Crystal	Symmetry	Method	Result
tetragonal ordered Ge0.5Si0.5O2	#82	r2SCAN meta-GGA	mass per unit volume 2.99 g/cm³; decomposition energy ΔE_d (compound minus competing phases) 50 meV/atom; cohesive energy of the solid 5.69 eV/atom
cubic BaSrGaNbO6	#216	PBE0	mean atomic volume 12.6 Å³ per atom